Calculated properties

| crystal | space group | case | functional | result |
|---|---|---|---|---|
| GaAlP2 | R3m | - | PBE | elastic constant C33 162.9 GPa; elastic constant C44 43.25 GPa; Poisson's ratio (Hill average) 0.245; Vickers hardness (empirical estimate) 7.387 GPa; longitudinal speed of sound in a polycrystal 6.781 km/s; transverse speed of sound in a polycrystal 3.939 km/s |
| TiSiC₂ | P3m1 | +2% (0001) biaxial strain | PBE | lattice constant a 3.314 Å; lattice constant c 5.034 Å; density 3.467 g/cm³; mean distance to the nearest neighbour 1.933 Å; shortest distance from C to its first shell of neighbours 1.886 Å; longest distance from C to its first shell of neighbours 2.128 Å |